Calculated properties

When the reaction Ru(tmm)(CO)3 → Ru(tmm)(CO)2* + CO* (Ru(tmm)(CO)3 = tricarbonyl(trimethylenemethane)ruthenium) at a full inhibitor layer of 1-hexyne (bound by BuCCH → C6H9* + ½ H2; 6.3 per nm²) on bare Ru(0001) (1.57 nm² cell, gas at 10 Pa) is calculated with transition-state theory on optB88-vdW//r2SCAN+rVV10 (remark: not checked against measurements; from a constrained structure, not a true saddle; the final products' energy is unknown; with estimated vibrations), the log10 of the site-normalised net rate (s⁻¹) at 150 °C, parallel reactions not considered is -88.9, the log10 of the site-normalised net rate (s⁻¹) at 250 °C, parallel reactions not considered is -72.2 and the log10 of the site-normalised net rate (s⁻¹) at 350 °C, parallel reactions not considered is -60.7.
When a complex of carbon on a lattice site and an interstitial cobalt atom in Si (charge 0, spin 1/2, about C2v symmetry, nucleus: Co with 9 Si at 2.34 to 2.66 Å, part of the defect and with the most spin) is calculated with HSE06 (remark: transition-metal guests' couplings missed their lab check; the orbital term is left out, and may be large), the ⁵⁹Co isotropic hyperfine parameter a is -226 MHz and the anisotropic ⁵⁹Co hyperfine parameter b (A∥ = a + 2b) is -133 MHz.
When Zn(C3H6NO2)(H2O)4⁺ (aq) (octahedral, singlet, ligand bound by 1 amine N and 1 carboxyl O; ligand, in any protonation state: L-alaninate) is calculated with ωB97M-V/SMD//B3LYP-D4 with no outer waters, the Zn partial atomic charge (IAO) is 1.55 e, the intrinsic atomic orbital charge on the L-alaninate ligand is -0.80 e, the mean IAO fragment charge per aquo ligand is 0.06 e and the intrinsic atomic orbital (IAO) charge of the most positive hydrogen is 0.433 e.
When the TaN(10-11) surface reaction Ta(NH3)Cl2* → Ta(NH2)Cl2* + H* (ε phase, N-terminated slab) is calculated with optB88-vdW//rev-vdW-DF2 (remark: this method puts whole depositions too far uphill), the reaction energy at infinite separation of the adsorbed species is -1.41 eV.